Calculations on TaZn2Si (#123) with r²SCAN yield an in-plane ρλ product of 7.370 10⁻¹⁶ Ω m² and a ρλ product along [001] of 10.52 10⁻¹⁶ Ω m².
Calculations on cubic ReO3 (uniaxial [111] strain of +1%) with r²SCAN yield an in-plane ρλ product of 13.15 10⁻¹⁶ Ω m², a ρλ product along [001] of 12.81 10⁻¹⁶ Ω m², an E_strained − E_unstrained of 0.844 meV atom⁻¹ and an axial stress under uniaxial loading (tensile positive) of 2.061 GPa.
With r²SCAN, we obtain for ZrAl2Ga (#123) (in the ZrZn2Ga lattice) an in-plane ρλ product of 9.824 10⁻¹⁶ Ω m² and a ρλ product along [001] of 8.086 10⁻¹⁶ Ω m².
Calculations on YVN2 (#166) with r²SCAN yield an in-plane ρλ product of 12.68 10⁻¹⁶ Ω m² and a ρλ product along [001] of 18.32 10⁻¹⁶ Ω m².
Calculations on SrPd2Au (#166) with r²SCAN yield an in-plane ρλ product of 11.20 10⁻¹⁶ Ω m² and a ρλ product along [001] of 44.47 10⁻¹⁶ Ω m².
With r²SCAN, we obtain for Zr2InN (#166) an in-plane ρλ product of 17.84 10⁻¹⁶ Ω m² and a ρλ product along [001] of 17.54 10⁻¹⁶ Ω m².
Calculations on Ag2CuIn (#123) with PBEsol yield an in-plane ρλ product of 8.383 10⁻¹⁶ Ω m², a ρλ product along [001] of 9.361 10⁻¹⁶ Ω m² and a Poisson's ratio from the Hill-averaged bulk and shear moduli of 0.391.
With r²SCAN, we obtain for BaRu (P63/mmc) (remark: doubtful) an in-plane ρλ product of 46.17 10⁻¹⁶ Ω m².
Calculations on HfTiNS (#160) with r2SCAN+rVV10 yield an in-plane ρλ product of 9.894 10⁻¹⁶ Ω m² and a ρλ product along [001] of 8.276 10⁻¹⁶ Ω m².
With WC, we obtain for VPt (#123) an in-plane ρλ product of 7.840 10⁻¹⁶ Ω m² and a ρλ product along [001] of 10.05 10⁻¹⁶ Ω m².
Calculations on TiCoSi (#186) with PBEsol yield an in-plane ρλ product of 12.80 10⁻¹⁶ Ω m², a ρλ product along [001] of 10.32 10⁻¹⁶ Ω m², a Poisson's ratio from the Hill-averaged bulk and shear moduli of 0.302, an isotropic aggregate V_P of 7.114 km s⁻¹, a transverse sound velocity v_t of the polycrystalline aggregate of 3.790 km s⁻¹ and an elastic Debye temperature θ_D of 538.1 K.
Calculations on NbRuCu (#194) with PBEsol yield an in-plane ρλ product of 15.52 10⁻¹⁶ Ω m², a ρλ product along [001] of 11.36 10⁻¹⁶ Ω m², a Poisson's ratio from the Hill-averaged bulk and shear moduli of 0.367, an isotropic aggregate V_P of 5.708 km s⁻¹, a transverse sound velocity v_t of the polycrystalline aggregate of 2.613 km s⁻¹ and an elastic Debye temperature θ_D of 363.4 K.
Calculations on ZrIn2Si (I4/mmm) with r²SCAN yield an in-plane ρλ product of 12.71 10⁻¹⁶ Ω m² and a ρλ product along [001] of 10.05 10⁻¹⁶ Ω m².
With r²SCAN, we obtain for Zr2AuZn (#123) an in-plane ρλ product of 8.747 10⁻¹⁶ Ω m² and a ρλ product along [001] of 12.27 10⁻¹⁶ Ω m².
With PBEsol, we obtain for ZnLaRu2Ge2 (#99) an in-plane ρλ product of 21.89 10⁻¹⁶ Ω m², a ρλ product along [001] of 30.05 10⁻¹⁶ Ω m² and a Poisson's ratio from the Hill-averaged bulk and shear moduli of 0.398.
With PBEsol, we obtain for LaIr2B2N (I4/mmm) an in-plane ρλ product of 20.93 10⁻¹⁶ Ω m², a ρλ product along [001] of 22.80 10⁻¹⁶ Ω m², a Poisson's ratio from the Hill-averaged bulk and shear moduli of 0.320, an isotropic aggregate V_P of 5.547 km s⁻¹, a transverse sound velocity v_t of the polycrystalline aggregate of 2.852 km s⁻¹ and an elastic Debye temperature θ_D of 409.0 K.